First-principles data

* MoCoB in Pnma, (210) surface: BEEF-vdW, on RPBE's structures energy of adsorption Ead of hydrogen at the BEEF-vdW level -0.68 eV, E_ads of CO (BEEF-vdW) -1.92 eV, hydrogen adsorption energy minus CO adsorption energy calculated with the BEEF-vdW functional 1.23 eV